Crystal, Symmetry, Method, Result
BaLa22ThOTe47, P1, r2SCAN, crystallographic density D_x 6.63 g/cm^3; energy relative to the most stable decomposition products 47 meV atom⁻¹; cohesive energy 4.46 eV atom⁻¹
SrCa2N2, Ibca, r2SCAN+U, crystallographic density D_x 3.26 g/cm^3; energy relative to the most stable decomposition products 23 meV atom⁻¹